compound; system; method; remark; shortest Al-O bond distance [angstrom]; max. Al-O bond distance [angstrom]; surface–adsorbate Al–O bond length [angstrom]
OH-terminated amorphous Al2O3 (7.2 OH nm⁻²); "surface Al atom (bonded to 5 O, and to O of the adsorbate; 2.0 Å below the adsorbate-free surface's top heavy atom) beside intact adsorbed EtOH, surface coverage 0.90 nm⁻²"; r2SCAN+rVV10; "one small patch, and a learned potential made the glass; the surface is metastable, as it has a lower form"; 1.82; 2.08; 1.97